compound & case & method & remark & lowest-energy removal cost among the sites examined, any ligands taken off the surface [eV] \\
\hline
S/Si(100), coverage 1.7 S nm⁻², adsorbed on the clean p(2×2) buckled-dimer reconstruction & removal of one surface atom as Si(g), 1.18 nm^2 surface supercell & r²SCAN+rVV10 & not checked against measurements; an upper bound & 5.30 \\
4H-SiC(000-1) with one H on each top C atom, after adsorbing 3.1 HCl per nm² & removal of one surface atom as SiCl3(g), 0.98 nm^2 surface supercell & RPBE//r²SCAN+rVV10 & not checked against measurements; a rebuilt layer, which a real surface needn't reach; an upper bound; on the hexagonally stacked one of this polytype's two terraces & 2.41 \\